Calculated properties

orthorhombic La2NiO3F2 (Cccm) by r²SCAN+U → nearest-neighbour bond length d(Ni–O) 2.05 Å, nearest-neighbour bond length d(Ni–F) 2.17 Å, nearest-neighbour bond length d(La–O) 2.36 Å
orthorhombic sodium bis(oxalato)borate (NaBC4O8) (Cmcm), (1 0 0) face, O-terminated, with O and C beneath, from the bulk band edges by DFT-HSE06 → ionization energy 8.90 eV
orthorhombic FeSeS (Pmn2_1), (0 0 1) face, S-terminated, with Fe beneath, from the bulk band edges by DFT-HSE06 → conduction band minimum below the vacuum level 4.66 eV
epsilon1-copper germanide, (0 1 0) face, terminated by a half layer of CuGe, with 2 Cu beneath by DFT-r2SCAN → work function 4.54 eV; vs experiment: Cu3Ge (ε1 (orthorhombic), Pmmn): work function = 4.47 eV (film, epitaxial on c-plane sapphire, twinned, average over surface, KPFM)
orthorhombic Ta2Ni3S8 (Pbam), (1 0 0) face, S-terminated, with Ni, S, S, Ta and S beneath by DFT-r2SCAN → γ_surf 0.24 J/m²
Sc2(CN2)3 (R-3c), Mn on Sc's site by DFT-HSE06 → (+/0) defect level above the top of the valence band 1.02 eV, (+/0) defect level below the bottom of the conduction band 3.65 eV, (0/-) defect level above the top of the valence band 1.76 eV, (0/-) defect level below the bottom of the conduction band 2.91 eV
silicon (Si), Bi(Si)–H(i) pair by DFT-HSE06 → Eb for (Bi(Si)-H(i))⁰ from Bi(Si)⁺ + H(i)⁻ (positive if bound) 1.28 eV
Sr2CuGa (R3m) by r²SCAN+rVV10 → relaxation strain of the exfoliated layer 1.1 %, centre-to-centre layer separation in the crystal 7.91 Å, minimum interlayer atom–atom distance 4.62 Å
orthorhombic CaB4S7 (Pmn2_1), N(S) defect, 4b position, fractional coordinates 0.24, 0.84, 0.51 by r²SCAN with HSE06 band edges (remark: further charges may be stable) → unpaired electron count at charge 0 1, unpaired electron count at charge -1 0.00
Ba3Ga2N4 (Pnna), (111) surface, ending in Ga over Ba, from the bulk band edges by DFT-HSE06 → ionization energy 2.33 eV
Sr3Si2As4 (C2/c), C on As's site, site 8f at 0.25 0.2 0.28, in the growth that favours it most by r²SCAN+rVV10 with HSE06 band edges (remark: further charges may be stable) → formation energy with the Fermi level at midgap 2.95 eV
X2 phase yttrium orthosilicate by DFT-r2SCAN → formation energy relative to the convex hull 0.0 meV atom⁻¹, cohesion energy 7.04 eV/atom, density 4.43 g/cm³; vs experiment: density = 4.54 g/cm³
YCu7O12 (Im-3), (110) surface, ending in half a plane of O over 2 O and O, from the bulk band edges by DFT-HSE06 → conduction band minimum below the vacuum level 5.72 eV
zircon-type lutetium orthovanadate (I4_1/amd), antisite vanadium on the Lu sublattice by r²SCAN with HSE06 band edges → unpaired electron count at charge +2 0.00, unpaired electron count at charge +1 1, unpaired electron count at charge 0 2, unpaired electron count at charge -1 3
monoclinic ZnAl2Se2S2 (C2), (0 0 1) face, terminated by a half layer of AlSe2, with ZnAlS2 beneath, from the bulk band edges by DFT-r2SCAN → ionization energy 6.95 eV
monoclinic hafnium oxide (P2_1/c), S(O)–V(Hf) pair by DFT-r2SCAN (remark: S_O–v_Hf(0) can rearrange into a lower defect; S_O–v_Hf can rearrange into a lower defect; the host may rearrange around v_Hf(0)) → Eb for (S(O)-V(Hf))⁰ from S(O)⁰ + V(Hf)⁰ (positive if bound) 7.28 eV
YTaO4 (P21/c), (010) surface, ending in O over O and YTa by DFT-r2SCAN → γ_surf 1.14 J/m²
clinopyroxene CaZnGe2O6, (1 1 0) face, O-terminated, with ZnO beneath by DFT-r2SCAN → γ_surf 0.79 J/m²
monoclinic Sc3ZrO6 (P2_1/m), (3 0 -1) face, O-terminated, with 2 O, O and 2 O beneath by DFT-r2SCAN → direction-averaged surface stress (tensile positive) 2.4 N/m
tetragonal GeV4Se8 (I-4m2) by DFT-r2SCAN → nearest-neighbour bond length d(V–Se) 2.40 Å, nearest-neighbour bond length d(Ge–Se) 2.45 Å
rhombohedral Sb4Te3 (R-3m), (10-11) face, Te-terminated, with Sb beneath by r²SCAN+rVV10 → work function 4.66 eV
Sc2O2S (P63/mmc), N on O's site, in the growth that favours it most by r²SCAN with HSE06 band edges (remark: further charges may be stable) → formation energy with the Fermi level at midgap 0.71 eV
tetragonal Sr2Pt3AuSi4 (P-4m2), (1 0 0) face, SrPtAuSi2-terminated, with SrPt2Si2 beneath by DFT-r2SCAN → work function 3.91 eV
Na3NiH5 (Cmcm), (111) surface, ending in Na over Na by DFT-r2SCAN → surface relaxation Δz of the outer Na atoms (relative to the slab center, outward positive) -0.82 Å